First-principles data

We ran RPBE on the Pb_Li defect in Li3PO4 [P-43n] (sublattice concentration 1/12) and found that its total spin moment m_s of the cell is 1 μ_B and its largest single-site spin moment (m_max) is 0.159 μ_B.
When Al substituting for Ge in a sheet of GeSe (12.5% Al) is calculated with HSE06 hybrid DFT (remark: doubtful), the total spin moment m_s of the cell is 0.000 μ_B and the largest single-site spin moment (m_max) is 0.000 μ_B.
When the Ge_P defect (site 1 of 5) in ordered In0.8Al0.2P [R3m] (5% Ge doping) is calculated with DFT (PBEsol) (remark: doubtful), the total spin moment m_s of the cell is 0.451 μ_B and the largest single-site spin moment (m_max) is 0.059 μ_B.
We ran mBJ on C substituting for N in GeSi2N4 [I-42d] (1 in 16) and found that its total spin moment m_s of the cell is 1 μ_B and its largest single-site spin moment (m_max) is 0.423 μ_B.